Crystal; Space group; System; Theory; Remark; Result
Al7Ni4Pt3; #123; Ga substitutional on Al (site 4 of 4), 14.3% Ga-doped; HSE06 hybrid DFT; -; electronic DOS in a window of about ±0.4 eV centered on the Fermi energy 0.304 states/eV per atom
PtPdCu2; Fm-3m; (110) surface, 10.5 Å film; MGGAC; -; electronic DOS in a window of about ±0.2 eV centered on the Fermi energy 1.188 states/eV per atom
uranium difluoride dioxide; #166; two-dimensional crystal, 1 ML; rVV10; -; energy of cleavage 0.2 J/m2
Cu5Au6; #71; -; HSE06 hybrid DFT; -; calculated band gap 0.0 eV
cadmium carbodiimide; #166; vanadium substitutional on Cd, 6.25% V-doped; vdW-DF-cx; doubtful; calculated largest E_g near the Fermi energy 1.715 eV
zinc monoxide; #160; neutral O vacancy (site 1 of 3), 24-atom simulation cell, O-rich chemical potentials; r2SCAN meta-GGA; -; formation energy E_f 4.2 eV
ordered Sn0.2Ge0.6Si0.2; #1; neutral Sn-on-Ge antisite defect (next to 1 Si and 3 Sn), supercell size: 30 atoms, reference: pure elements; DFT (PBEsol); -; formation energy E_f 0.5 eV
FeTi3N; #63; S substitutional on N, site fraction 1/6; DFT (PBEsol); -; electronic DOS in a window of about ±0.4 eV centered on the Fermi energy 0.725 states/eV per atom
Y2NO; #166; -; SevenNet-0 (machine-learned potential); -; cell volume per atom 14 Å³ per atom
V3Ti4C2N5; #2; -; DFT-LDA; -; electronic DOS in a window of about ±0.4 eV centered on the Fermi energy 0.489 states/eV per atom
ilmenite-type calcium metastannate; -; (10-11) surface, 13.6 Å thick film; HSE06 hybrid DFT; -; "avg. NN distance r_NN 2.068 Å; extent of the slab's atomic coordinates along the surface normal 13.05 Å; minimum distance between any two atoms 1.922 Å"
1T-tantalum disulphide; #164; Pb substitutional on Ta, 25% Pb-doped; r²SCAN+D3(BJ); -; "cell parameter a 3.623 Å; c-axis lattice parameter 5.750 Å; mean dopant–neighbour distance over the 6 closest atoms 2.709 Å; volume change per atom 12.63 %"